Calculated properties

According to r²SCAN, an O atom (bonded to 3 In; 3.75 Å from the defect) at interstitial H (charge -1; as a hydroxyl; nearest metals Zn at 2.4 Å, In at 2.7 Å, In at 2.8 Å, Zn at 2.9 Å and In at 2.9 Å) in amorphous InGaZnO4 of low density (4.75 g/cm³) (remark: not checked against measurements; a learned potential made the glass; metals trap two of the electrons, and in HSE06 such forms are almost never as stable as charge +1; includes a lasting rearrangement of the glass; without the cell's charged background, about 0.2 eV higher per unit of positive charge; with the core hole its sign may differ) has an O 1s BE shift (initial state only) vs. mean O BE of the defect-free film of -0.38 eV and a defect-induced initial-state shift in the O 1s binding energy of the same atom of -0.08 eV.